First-principles data

With r2SCAN, we obtain for the (100) face of Nb₅Sn intermetallic (Cmmm) (9.2 Å thick layer) a workfunction of 4.62 eV. With vdW-DF-cx, we obtain for the (100) face of lutetium cobalt germanide (LuCo₂Ge₂) (I4/mmm) (5.8 Å thick layer) a workfunction of 4.07 eV. Calculations on the Y₆GeTe₃Se₂(010) surface (C2/m) (12.4 Å thick layer) with r2SCAN yield a workfunction of 2.75 eV. With vdW-DF-cx, we obtain for the (110) face of ScAu₂Al intermetallic (Fm3̄m) (6.9 Å thick layer) a workfunction of 3.84 eV.